Calculated properties

Mg7Li (space group P-6m2) by PBEsol => lattice constant a 6.343 Å, lattice constant c 5.052 Å
body-centered cubic Mo, Ta_Mo, 12.5% Ta by PBE => lattice constant a 3.176 Å, mean distance from the doped site to its 8 nearest neighbours 2.750 Å, change in volume per atom 1.706 %
ordered W0.5Mo0.5O3 (space group P4/nmm), Nb_Mo, 1 in 4 by r²SCAN => lattice constant a 5.323 Å, lattice constant c 8.041 Å, mean distance from the doped site to its 5 nearest neighbours 1.923 Å, change in volume per atom 1.100 %
KLaTa2O6 (space group Cmmm) by PBEsol => lattice constant a 5.691 Å, lattice constant b 5.693 Å, lattice constant c 7.986 Å
face-centered cubic Pt, Ni_Pt, 6.25% Ni by r²SCAN => lattice constant a 3.921 Å, mean distance from the doped site to its 12 nearest neighbours 2.744 Å, change in volume per atom -1.722 %
Si3CGe2 (space group Cm), As substituting for Ge (site 4 of 4), 8.33% As by r²SCAN => lattice constant a 13.58 Å, lattice constant b 3.642 Å, lattice constant c 8.564 Å, mean distance from the doped site to its 4 nearest neighbours 2.390 Å, change in volume per atom 0.173 %
Si8C7Ge (space group Pm), B substituting for Si (site 1 of 8), 1 in 16 by PBE => lattice constant a 7.617 Å, lattice constant b 3.099 Å, lattice constant c 7.653 Å, mean distance from the doped site to its 4 nearest neighbours 1.811 Å, change in volume per atom -2.323 %
Mo3NbS8 (space group Pmm2), In_Mo (site 1 of 3), 1 in 6 by r²SCAN+D3(BJ) => lattice constant a 3.286 Å, lattice constant b 12.10 Å, lattice constant c 5.698 Å, mean distance from the doped site to its 6 nearest neighbours 2.560 Å, change in volume per atom 4.124 %
CeP2Rh2 (space group P4/nmm) by PBEsol => lattice constant a 4.109 Å, lattice constant c 9.414 Å, density 8.525 g/cm³, mean distance to the nearest neighbour 2.495 Å, shortest distance between two atoms 2.316 Å
CGe2Si (space group Pmm2), Al_C, 1 in 8 by PBE => lattice constant a 3.536 Å, lattice constant b 3.699 Å, lattice constant c 5.269 Å, mean distance from the doped site to its 4 nearest neighbours 2.461 Å, change in volume per atom 4.989 %
SnGe (space group F-43m) by PBE => lattice constant a 6.220 Å
CuHg3S4 (space group Pmm2), Ga_Hg (site 2 of 2), 16.7% Ga by PBEsol => lattice constant a 3.946 Å, lattice constant b 7.977 Å, lattice constant c 5.680 Å, mean distance from the doped site to its 4 nearest neighbours 2.318 Å, change in volume per atom -2.218 %
As3GaIn2 (space group P3m1), Te_As (site 3 of 6), 16.7% Te by PBE => lattice constant a 4.335 Å, lattice constant c 21.72 Å, mean distance from the doped site to its 4 nearest neighbours 2.938 Å, change in volume per atom 6.682 %
SnZnTe2 (space group Pm), Ag substituting for Sn, 12.5% Ag by PBE => lattice constant a 4.566 Å, lattice constant b 4.374 Å, lattice constant c 6.611 Å, mean distance from the doped site to its 8 nearest neighbours 3.323 Å, change in volume per atom -3.351 %
ordered TlGaSe1.5Te0.5 (space group P3m1), Mg_Tl (next to 3 Te and 1 Tl), 12.5% Mg by PBE+D3(BJ) => lattice constant a 3.971 Å, lattice constant c 16.47 Å, mean distance from the doped site to its 4 nearest neighbours 2.723 Å, change in volume per atom -1.539 %
AgHf2LaO6 (space group Pmn2_1), N_O (site 3 of 4), 1 in 24 by PBE => lattice constant a 8.223 Å, lattice constant b 5.857 Å, lattice constant c 5.684 Å, mean distance from the doped site to its 2 nearest neighbours 2.156 Å, change in volume per atom 0.417 %